- bare TiN(100), reaction MoO2Br2 → MoO2Br2* (between the inhibitors) at a full inhibitor layer of aniline (bound by aniline → C6H6N* + ½ H2; 4.5 per nm²), 1.78 nm² cell, gas at 10 Pa: transition-state theory on r²SCAN+rVV10 (remark: not checked against measurements; from a constrained structure, not a true saddle; its electronic state is in doubt; the top may be a constrained point on the way into the layer; with estimated vibrations) log10(r_net / s⁻¹) per site at 250 °C, competing reactions neglected -6.5, log10(r_net / s⁻¹) per site at 400 °C, competing reactions neglected -5.3, log10(r_net / s⁻¹) per site at 550 °C, competing reactions neglected -4.5
- Ti(hcp)/W(bcc) interface in the (0001)/(110) orientation, bottom layer first, 14 lower to 15 upper surface cells, strain at most 1%, close-packed rows parallel: LDA + Landauer transport (remark: the same calculation in r2SCAN missed its lab check; an idealized interface; may not be converged; its magnetic state is unsure) spin-up specific resistance 5.39 fΩ m², spin-down channel area-specific resistance 5.39 fΩ m²
- Ni adatom on Al-terminated D513 Ni2Al3(10-10), unreconstructed, termination with the lowest surface energy: DFT-r2SCAN (remark: not checked against measurements; a lower form of the defect may exist; uses lower magnetic states in which it wasn't relaxed) effective attempt frequency ν* (Vineyard) for migration across [010] 9.3 THz, imaginary frequency of the transition state across [010] (absolute value) 2.0 THz
- amorphous HfO2 with 6.7 OH/nm², reaction O-H* + HfCl4 → O-HfCl3* + HCl at a full inhibitor layer of ethanol (bound by EtOH + OH* → C2H5O* + H2O; 5.9 per nm²), 1.19 nm² surface unit cell: HSE06-D3(BJ)//r²SCAN+rVV10 (remark: not checked against measurements; one patch of a glass that a learned potential made) transition-state energy relative to the separated reactants 0.81 eV, activation barrier from the adsorbed state 1.55 eV, ΔE_TS, inhibited minus uninhibited surface, each at its best site 2.57 eV, reaction energy from the separated reactants to the adsorbed products -0.72 eV, energy of the separated products relative to the separated reactants -0.06 eV
- dissociation of adsorbed H2 into 2 adsorbed H atoms on Ru(0001): RPBE//rev-vdW-DF2 (remark: it probably has a faster way to split) activation barrier relative to the adsorbed reactant 0.04 eV, E_TS − E(gas-phase reactant) -0.25 eV
- V_O near the HfO2/Si(001) interface, 0.3 Å into the amorphous HfO2 from interface 1, the upper (001) face of Si against HfO2, total charge 0, reaction: among the atoms of the O vacancy + H2, a step that breaks Si-H, Si-H and O-Hf and forms Si-H and Si-H: RPBE (remark: one path at one site in one model; a more direct path may be much lower; not checked against measurements) forward energy barrier 0.91 eV, E_a,rev 0.60 eV
- a free-standing (111) film of 5 cation layers cut from polar orthorhombic (Pca21) Hf0.5Zr0.5O2, polar axis c, Hf and Zr in alternate planes, with 4 × (O added as a peroxide) on each face per 45 Å² cell: r²SCAN+rVV10 (remark: not checked against measurements) normalised mid-film polar displacement δ/δ_bulk along the bulk displacement direction 74 %, magnitude of the in-plane cation off-centering relative to the anions at the slab center 0.217 angstrom, u_cation − u_anion at the slab center, projected on the normal pointing to the positive face 0.061 angstrom
- neutral Zr atom interacting with a neutral Os atom in vacuum, lowest electronic state found, relative to the separated-atom limit: scalar-relativistic r²SCAN (remark: not checked against measurements) interaction potential at an internuclear distance of 0.35 Å 10224.6 eV, interaction potential at an internuclear distance of 0.4 Å 7023.9 eV, interaction potential at an internuclear distance of 0.45 Å 4924.2 eV, interaction potential at an internuclear distance of 0.5 Å 3475.5 eV, interaction potential at an internuclear distance of 0.6 Å 1845.5 eV, interaction potential at an internuclear distance of 0.7 Å 1058.0 eV
- otherwise hydrogen-covered 4H-SiC(000-1), reaction NH2* → NH2(g) (desorption of a radical) at a surface C atom, adjacent C-H group, surface supercell of 0.98 nm²: RPBE//r²SCAN+rVV10 (remark: not checked against measurements) energy cost of desorption 2.97 eV
- surface reaction BHCl_ads → BCl_ads + H_ads on single-crystal Ni(111): harmonic transition-state theory on r²SCAN+rVV10//rev-vdW-DF2 (remark: the same calculation in rev-vdW-DF2 missed its lab check on barriers) log10 of the site-normalized backward rate constant in s⁻¹ at unit coverages, 300 °C 10.0
- pristine Mo(110) against a β-Si3N4(0001) surface carrying 6.0 OH and 6.0 NH groups per nm², initial uptake of MoOF4 with no inhibitor, gas-phase precursor at a pressure of 10 Pa: transition-state theory on optB88-vdW//r²SCAN+rVV10 (no better than guessing on published processes) (remark: r2SCAN+rVV10 missed its lab check on sticking probabilities; first steps on ideal surfaces, not a film's selectivity; the slab has a lower form; this approach missed its lab check on selectivity; uptake on Mo(110) may be too high; uptake on hydroxylated Si3N4 is rough) log10(rate on Mo(110) / rate on hydroxylated Si3N4) at 250 °C 4.7, log10(rate on Mo(110) / rate on hydroxylated Si3N4) at 400 °C 4.4, log10(rate on Mo(110) / rate on hydroxylated Si3N4) at 550 °C 4.3
- gaseous GaCl(dmp), name: chloro(3-dimethylaminopropyl)gallium: ωB97M-V//ωB97X-D3(BJ) (remark: not checked against measurements) adiabatic ionisation potential (AIP) 5.53 eV